Simulation summary

* S-covered Mo(211) at a coverage of 1.0 S atoms/nm², starting from the clean surface, A = 0.97 nm² per surface cell: r2SCAN+rVV10 (remark: r2SCAN+rVV10's magnetism here may be an artefact) average Bader charge, before surface modification, on surface Mo atoms that receive 1 added S -0.05 e, mean net atomic charge (Bader) after modification, surface Mo with 1 added S neighbors 0.15 e, mean Mo–Mo back-bond length before modification, for back bonds that stay intact, surface Mo bonded to 1 of the added S 2.679 Å, avg. Mo-Mo back bond length, modified surface, intact bonds, surface Mo with 1 added S 2.695 Å
* Ge(100)-(2×1), with one OH and one H on each dimer, and every OH on the same side of the row, after replacing 2.3 OH per nm² by Cl, 1.28 nm² cell: r2SCAN+rVV10 average Bader charge, before surface modification, on surface Ge atoms that receive 1 added Cl 0.53 e, mean net atomic charge (Bader) after modification, surface Ge with 1 added Cl neighbors 0.47 e, mean Ge–Ge back-bond length before modification, for back bonds that stay intact, surface Ge bonded to 1 of the added Cl 2.469 Å, avg. Ge-Ge back bond length, modified surface, intact bonds, surface Ge with 1 added Cl 2.470 Å
* a rearranged form of fluorinated monoclinic HfO2(-111), with F, after adsorbing 4.6 HF per nm², 1.31 nm² cell: r2SCAN+rVV10 (remark: a rebuilt layer, which a real surface needn't reach) average Bader charge, before surface modification, on surface O atoms that receive 1 added H -1.31 e, mean net atomic charge (Bader) after modification, surface O with 1 added H neighbors -1.26 e, pre-modification average O–Hf back-bond distance (bonds that remain unbroken) at surface O sites that bind 1 added H 2.080 Å, post-modification average O–Hf back-bond distance (unbroken bonds) at surface O sites with 1 added H 2.123 Å
* initially clean anatase TiO₂(001) after adsorption of 10.9 HF/nm², A = 1.28 nm² per surface cell: r2SCAN+rVV10 (remark: a rebuilt layer, which a real surface needn't reach; the starting surface has a lower form) mean Bader charge before the modification, lifted surface O bonded to 2 H of the added atoms -1.12 e, average Bader charge after modification on lifted surface O bonded to 2 added H -1.20 e
* W(110) precovered with 0.5 ML O in threefold hollow sites (2×1), with 7.1 Cl/nm² then adsorbed, A = 1.13 nm² per surface cell: r2SCAN+rVV10 (remark: a rebuilt layer, which a real surface needn't reach) average Bader charge, before surface modification, on surface W atoms that receive 1 added Cl 0.51 e, mean net atomic charge (Bader) after modification, surface W with 1 added Cl neighbors 0.90 e, average bond length d_avg of unbroken back bonds to O and W (pre-modification, surface W that bonds to 1 added Cl) 2.635 Å, post-modification mean length of intact back-bonds to O and W at surface W sites with 1 added Cl 2.649 Å
* initially bare tetragonal SrTiO3(001), SrO-ended, after replacing 0.8 O per nm² by S, 1.21 nm² cell: r2SCAN+rVV10 average Bader charge, before surface modification, on surface Ti atoms that receive 1 added S 2.32 e, mean net atomic charge (Bader) after modification, surface Ti with 1 added S neighbors 2.27 e, pre-modification average Ti–O back-bond distance (bonds that remain unbroken) at surface Ti sites that bind 1 added S 1.957 Å, post-modification average Ti–O back-bond distance (unbroken bonds) at surface Ti sites with 1 added S 1.913 Å
* amorphous Si2N2O with 1.7 NH2, 3.4 OH and 3.4 NH per nm², after replacing 3.4 OH per nm² by Br, A = 1.18 nm² per surface cell: r2SCAN+rVV10 (remark: one patch of a glass that a learned potential made; the starting surface has a lower form) average Bader charge, before surface modification, on surface Si atoms that receive 1 added Br 3.27 e, mean net atomic charge (Bader) after modification, surface Si with 1 added Br neighbors 3.15 e, mean length of the intact back bonds to N, O before the modification (surface Si bonded to 1 Br of the added atoms) 1.709 Å, mean length of the intact back bonds to N, O after the modification (surface Si bonded to 1 Br of the added atoms) 1.698 Å
* initially adsorbate-free p(2×2) buckled-dimer Si₀.₅Ge₀.₅(100), bearing 9.8 adsorbed H atoms per nm², A = 1.23 nm² per surface cell: r2SCAN+rVV10 (remark: a rebuilt layer, which a real surface needn't reach; one random arrangement of the alloy) average Bader charge, before surface modification, on surface Si atoms that receive 1 added H 0.02 e, mean net atomic charge (Bader) after modification, surface Si with 1 added H neighbors 0.86 e, average bond length d_avg of unbroken back bonds to Ge and Si (pre-modification, surface Si that bonds to 1 added H) 2.348 Å, post-modification mean length of intact back-bonds to Ge and Si at surface Si sites with 1 added H 2.376 Å
* rearranged form of fluorinated α-Al2O3(1-102), with terminal F and bridging F, after replacing 1.6 O per nm² by 2 F each, A = 1.22 nm² per surface cell: r2SCAN+rVV10 (remark: a rebuilt layer, which a real surface needn't reach) average Bader charge, before surface modification, on surface Al atoms that receive 1 added F 2.60 e, mean net atomic charge (Bader) after modification, surface Al with 1 added F neighbors 2.62 e, mean bond length before surface modification of the Al–F and Al–O backbonds that stay unbroken (surface Al that binds 1 of the added F atoms) 1.877 Å, bond distance averaged over the intact back bonds from surface Al carrying 1 added F to its F and O neighbors, after modification 1.883 Å